Simulation summary

At the WC level, FeLa₂MgO₆ [C2/m] (remark: doubtful: it includes the strain energy of another functional's geometry) shows an enthalpy of formation of -2.96 eV per atom.
According to SevenNet-l3i5 (machine-learned potential), Al₆N₅As [R3] has an enthalpy of formation of -1.04 eV per atom.